Simulation summary

| Formula | System | Functional | Remark | ΔW_sep per solute atom (Rice-Wang), as-cleaved solute site, negative for embrittlement [eV] | ΔW_sep per unit area, no solute redistribution after cleavage [J/m2] |
|---|---|---|---|---|---|
| Mg impurity at the Σ9 (114)[1-10] symmetric tilt grain boundary in face-centered cubic Cu | 1 solute atom per 1.08 nm² | DFT-r2SCAN | only its sign was checked against measurements | -0.12 | -0.02 |